Calculated properties

At the ωB97M-V/SMD//B3LYP-D4 with 12 explicit outer waters level, [Fe(H2O)6]^3+ + C4H4O6^2- = [Fe(C4H4O6)(H2O)4]^+ + 2 H2O (aqueous) (ligand, in any protonation state: L-tartrate) (remark: this method missed its lab check; the method's mean absolute error on like measurements is 1.8 log units) shows a binding constant expressed as log10 K at 25 °C of 7.9 and a standard reaction free energy ΔG° at 25 °C of -45.0 kJ mol⁻¹.
At the LC-ωPBE-D3(BJ)/SMD//B3LYP-D4 with no outer waters level, the aqueous equilibrium [Cu(CH2N5)(H2O)5]⁺ + CH2N5⁻ ⇌ [Cu(CH2N5)2(H2O)3] + 2 H2O (ligand, in any protonation state: 5-aminotetrazolate) (remark: the same calculation in ωB97M-V/SMD missed its lab check; the method's mean absolute error on like measurements is 8.8 log units) shows a binding constant expressed as log10 K at 25 °C of 9.7.
According to PBE0-D3(BJ)/SMD//B3LYP-D4 with 12 explicit outer waters, [Fe(H2O)6]^3+ + C3H3N2^- <=> [Fe(C3H4N2)(OH)(H2O)4]^2+ + H2O (aqueous) (ligand, in any protonation state: imidazole) (remark: the same calculation in ωB97M-V/SMD missed its lab check; the method's mean absolute error on like measurements is 2.2 log units; a structure keeps a stray imaginary mode) has a binding constant expressed as log10 K at 25 °C of 16.9.
According to PBE0-D3(BJ)/SMD//B3LYP-D4 with 12 explicit outer waters, the formation of the neutral complex [Cu(CO3)(H2O)4] from [Cu(H2O)6]²⁺ and CO3²⁻ with release of 2 H2O in aqueous solution (ligand, in any protonation state: carbonate) (remark: the same calculation in ωB97M-V/SMD missed its lab check; the method's mean absolute error on like measurements is 2.2 log units) has a binding constant expressed as log10 K at 25 °C of 12.7.
At the ωB97M-V/SMD//B3LYP-D4 with 12 explicit outer waters level, the aqueous equilibrium [FeF(H2O)5]²⁺ + F⁻ ⇌ [FeF2(H2O)4]⁺ + H2O (remark: this method missed its lab check; the method's mean absolute error on like measurements is 1.8 log units) shows a binding constant expressed as log10 K at 25 °C of 6.7 and a standard reaction free energy ΔG° at 25 °C of -38.4 kJ mol⁻¹.
At the PBE0-D3(BJ)/SMD//B3LYP-D4 with no outer waters level, [Co(H2O)6]³⁺ + C6H5N3 ⇌ [Co(C6H5N3)(H2O)5]³⁺ + H2O in water (ligand, in any protonation state: benzotriazole) (remark: the same calculation in ωB97M-V/SMD missed its lab check; the method's mean absolute error on like measurements is 8.8 log units) shows a binding constant expressed as log10 K at 25 °C of 6.5.
At the r2SCAN-D4/SMD//B3LYP-D4 with no outer waters level, the aqueous ligand substitution [Ru(H2O)6]³⁺ + C10H8N2 → [Ru(C10H8N2)(H2O)4]³⁺ + 2 H2O (ligand, in any protonation state: 2,2′-bipyridine) (remark: the same calculation in ωB97M-V/SMD missed its lab check; the method's mean absolute error on like measurements is 8.8 log units) shows a binding constant expressed as log10 K at 25 °C of 29.7.
At the PBE0-D3(BJ)/SMD//B3LYP-D4 with no outer waters level, [In(H2O)6]^3+ + C7H5N2^- <=> [In(C7H6N2)(OH)(H2O)4]^2+ + H2O (aqueous) (ligand, in any protonation state: benzimidazole) (remark: the same calculation in ωB97M-V/SMD missed its lab check; the method's mean absolute error on like measurements is 8.8 log units) shows a binding constant expressed as log10 K at 25 °C of 21.5.
According to r2SCAN-D4/SMD//B3LYP-D4 with 12 explicit outer waters, the binding of C4H2O4²⁻ to [Ni(H2O)6]²⁺ yielding [Ni(C4H2O4)(H2O)5] + H2O in aqueous solution (ligand, in any protonation state: maleate) (remark: the same calculation in ωB97M-V/SMD missed its lab check; the method's mean absolute error on like measurements is 1.9 log units) has a binding constant expressed as log10 K at 25 °C of 7.3.
According to LC-ωPBE-D3(BJ)/SMD//B3LYP-D4 with no outer waters, the aqueous complexation equilibrium Cu(H2O)4⁺ + C2H7NO = Cu(C2H7NO)(H2O)2⁺ + 2 H2O (ligand, in any protonation state: ethanolamine) (remark: the same calculation in ωB97M-V/SMD missed its lab check; the method's mean absolute error on like measurements is 8.8 log units) has a binding constant expressed as log10 K at 25 °C of 8.2.
At the r2SCAN-D4/SMD//B3LYP-D4 with no outer waters level, the aqueous equilibrium [Mg(H2O)6]²⁺ + C2H4O7P2⁴⁻ ⇌ [Mg(C2H4O7P2)(H2O)4]²⁻ + 2 H2O (ligand, in any protonation state: 1-hydroxyethane-1,1-diphosphonate) (remark: the same calculation in ωB97M-V/SMD missed its lab check; the method's mean absolute error on like measurements is 8.8 log units) shows a binding constant expressed as log10 K at 25 °C of 26.5.
At the r2SCAN-D4/SMD//B3LYP-D4 with 12 explicit outer waters level, the aqueous complexation equilibrium Cu(H2O)4⁺ + C5H5N = Cu(C5H5N)(H2O)2⁺ + 2 H2O (ligand, in any protonation state: pyridine) (remark: the same calculation in ωB97M-V/SMD missed its lab check; the method's mean absolute error on like measurements is 1.9 log units) shows a binding constant expressed as log10 K at 25 °C of 6.6.
At the ωB97M-V/SMD//B3LYP-D4 with 12 explicit outer waters level, [Ru(H2O)6]^3+ + C7H3NO4^2- = [Ru(C7H3NO4)(H2O)3]^+ + 3 H2O (aqueous) (ligand, in any protonation state: dipicolinate) (remark: this method missed its lab check; the method's mean absolute error on like measurements is 1.8 log units; a structure keeps a stray imaginary mode) shows a binding constant expressed as log10 K at 25 °C of 17.1 and a standard reaction free energy ΔG° at 25 °C of -97.7 kJ mol⁻¹.
At the r2SCAN-D4/SMD//B3LYP-D4 with no outer waters level, [Pd(H2O)4]²⁺ + NO3⁻ = [Pd(NO3)(H2O)3]⁺ + H2O (aqueous) (ligand, in any protonation state: nitrate) (remark: the same calculation in ωB97M-V/SMD missed its lab check; the method's mean absolute error on like measurements is 8.8 log units) shows a binding constant expressed as log10 K at 25 °C of 7.4.
At the PBE0-D3(BJ)/SMD//B3LYP-D4 with 12 explicit outer waters level, the complex formation equilibrium NH2OH + [Ni(NH2OH)(H2O)5]²⁺ ⇌ [Ni(NH2OH)2(H2O)4]²⁺ + H2O in aqueous medium (ligand, in any protonation state: hydroxylamine) (remark: the same calculation in ωB97M-V/SMD missed its lab check; the method's mean absolute error on like measurements is 2.2 log units) shows a binding constant expressed as log10 K at 25 °C of 3.1.
According to ωB97M-V/SMD//B3LYP-D4 with no outer waters, the complex formation equilibrium NH3 + [Co(NH3)4(H2O)2]²⁺ ⇌ [Co(NH3)5(H2O)]²⁺ + H2O in aqueous medium (remark: this method missed its lab check; the method's mean absolute error on like measurements is 8.1 log units) has a binding constant expressed as log10 K at 25 °C of 2.8 and a standard reaction free energy ΔG° at 25 °C of -16.1 kJ mol⁻¹.
At the DLPNO-CCSD(T)/CBS//B3LYP-D4 plus ωB97M-V/SMD solvation with no outer waters level, the aqueous equilibrium [SnCl2(H2O)4]²⁺ + Cl⁻ ⇌ [SnCl3(H2O)3]⁺ + H2O (remark: the same calculation in ωB97M-V/SMD missed its lab check; the method's mean absolute error on like measurements is 9.5 log units) shows a binding constant expressed as log10 K at 25 °C of 19.0.
According to r2SCAN-D4/SMD//B3LYP-D4 with no outer waters, [Ru(H2O)6]^3+ + C2H2N3^- <=> [Ru(C2H3N3)(OH)(H2O)4]^2+ + H2O (aqueous) (ligand, in any protonation state: 1,2,3-triazole) (remark: the same calculation in ωB97M-V/SMD missed its lab check; the method's mean absolute error on like measurements is 8.8 log units) has a binding constant expressed as log10 K at 25 °C of 32.1.
At the ωB97M-V/SMD//B3LYP-D4 with 12 explicit outer waters level, [In(H2O)6]³⁺ + C6H5N3 ⇌ [In(C6H5N3)(H2O)5]³⁺ + H2O in water (ligand, in any protonation state: benzotriazole) (remark: this method missed its lab check; the method's mean absolute error on like measurements is 1.8 log units) shows a binding constant expressed as log10 K at 25 °C of 0.9 and a standard reaction free energy ΔG° at 25 °C of -5.1 kJ mol⁻¹.
According to ωB97M-V/C-PCM//B3LYP-D4 with no outer waters, the aqueous equilibrium [In(H2O)6]³⁺ + C6H5O7³⁻ ⇌ [In(C6H5O7)(H2O)3] + 3 H2O (ligand, in any protonation state: citrate) (remark: the same calculation in ωB97M-V/SMD missed its lab check) has a binding constant expressed as log10 K at 25 °C of 48.9.
According to PBE0-D3(BJ)/SMD//B3LYP-D4 with no outer waters, the formation of [CrCl6]³⁻ and H2O from [CrCl5(H2O)]²⁻ and Cl⁻ in aqueous solution (remark: the same calculation in ωB97M-V/SMD missed its lab check; the method's mean absolute error on like measurements is 8.8 log units) has a binding constant expressed as log10 K at 25 °C of -4.4.
According to r2SCAN-D4/SMD//B3LYP-D4 with 12 explicit outer waters, the aqueous equilibrium [Ag(H2O)4]⁺ + C3H2O4²⁻ ⇌ [Ag(C3H2O4)(H2O)]⁻ + 3 H2O (ligand, in any protonation state: malonate) (remark: the same calculation in ωB97M-V/SMD missed its lab check; the method's mean absolute error on like measurements is 1.9 log units) has a binding constant expressed as log10 K at 25 °C of 1.3.
At the DLPNO-CCSD(T)/CBS//B3LYP-D4 plus ωB97M-V/SMD solvation with no outer waters level, the aqueous complexation of [Pb(H2O)6]²⁺ by C6H5N3 yielding [Pb(C6H5N3)(H2O)4]²⁺ + 2 H2O (ligand, in any protonation state: benzotriazole) (remark: the same calculation in ωB97M-V/SMD missed its lab check; the method's mean absolute error on like measurements is 9.5 log units) shows a binding constant expressed as log10 K at 25 °C of -0.8.
According to PBE0-D3(BJ)/SMD//B3LYP-D4 with 12 explicit outer waters, the aqueous equilibrium [Pt(H2O)4]²⁺ + CH2N5⁻ ⇌ [Pt(CH3N5)(OH)(H2O)2]⁺ + H2O (ligand, in any protonation state: 5-aminotetrazolate) (remark: the same calculation in ωB97M-V/SMD missed its lab check; the method's mean absolute error on like measurements is 2.2 log units) has a binding constant expressed as log10 K at 25 °C of 13.1.